DFT results

formula	symmetry	method	G_H [GPa]	Hill-averaged Young's modulus [GPa]	Poisson's ratio from the Hill-averaged bulk and shear moduli	longitudinal wave velocity of the polycrystalline aggregate [km s⁻¹]	transverse acoustic velocity v_T in polycrystalline form [km s⁻¹]	θ_D from the mean sound velocity [K]
Pb5Si4C3	Pm	PET-OMat-S (machine-learned potential)	11.42	31.16	0.364	2.802	1.296	150.5
orthorhombic Mo4CoPt2Ni	#38	MACE-MPA-0 (machine-learned potential)	85.14	229.3	0.347	5.282	2.558	353.3
monoclinic Ba2TiO2S2	#11	MACE-MPA-0 (machine-learned potential)	12.27	32.95	0.342	3.544	1.736	200.2
orthorhombic Mg3CoO4	#65	MACE-MPA-0 (machine-learned potential)	84.11	211.2	0.255	7.857	4.503	696.0